[r2SCAN+rVV10] TiS3 [Cmcm]: exfoliation energy = 19.6 meV/Å², E_exf per atom = 42 meV atom⁻¹, exfoliation energy relative to a lower-energy bulk stacking = 22.2 meV/Å², monolayer ionization energy = 5.59 eV, electron affinity of an isolated layer = 5.07 eV